Calculated properties

Task: estimate the binary-encounter-Bethe (BEB) theory on G0W0 levels//ωB97X-D3(BJ) result for gaseous In(C5Me5) (name: (pentamethylcyclopentadienyl)indium) (remark: not checked against measurements).
Answer: electron-impact ionization rate coefficient (Maxwellian electrons, kT = 2 eV) 1.9e-15 m³/s, electron-impact ionization rate coefficient (Maxwellian electrons, kT = 3 eV) 1.1e-14 m³/s, electron-impact ionization rate coefficient (Maxwellian electrons, kT = 5 eV) 5.5e-14 m³/s and electron-impact ionization rate coefficient (Maxwellian electrons, kT = 10 eV) 2.5e-13 m³/s

Task: estimate the r²SCAN+rVV10 result for a rearranged form of bare monoclinic ZrO2(001), after replacing 2.8 O per nm² by S (1.07 nm² cell).
Answer: highest occupied level of the slab's upper half (relative to vacuum) -7.18 eV and lowest unoccupied level of the slab's upper half (relative to vacuum) -4.17 eV

Q: What does r²SCAN with a full core hole give for an O atom (neighbours Zn at 1.94 Å (which has 3 O), Zn at 2.00 Å (4 O), Zn at 2.00 Å (4 O), Zn at 2.09 Å (4 O); 2.35 Å from the defect) at an O vacancy (charge +2; the missing O was bonded to 4 Zn; nearest metals Zn at 2.0 Å, Zn at 2.4 Å, Zn at 2.4 Å, Zn at 2.5 Å and Zn at 3.2 Å) in amorphous In-Zn oxide (In:Zn = 1:5) (1 eV broadening, energy scale calibrated to ZnO's measured peak) (remark: such values missed their lab check; a learned potential made the glass; includes a lasting rearrangement of the glass)?
A: The onset of the O K-edge absorption (where the cross-section reaches 0.25 Mb) is 531.80 eV, the centroid of the O K-edge absorption (over 528 to 548 eV) is 538.52 eV, the peak energy of the O K-edge absorption (1st of 3 peaks) is 534.6 eV, the peak energy of the O K-edge absorption (2nd of 3 peaks) is 537.9 eV and the peak energy of the O K-edge absorption (3rd of 3 peaks) is 545.3 eV.

Task: estimate the RPBE//rev-vdW-DF2 result for Si3H8 adsorbed on Si-terminated C54-TiSi2(111) precovered with 5.9 I per nm² (1.36 nm² cell) (remark: the same calculation in rev-vdW-DF2 missed its lab check on clean surfaces; it may split as it lands; an adsorbed state may be short-lived; the layer has a lower arrangement that the search missed; it binds differently on the clean surface).
Answer: change in adsorption energy from the clean surface (positive if weaker) 0.04 eV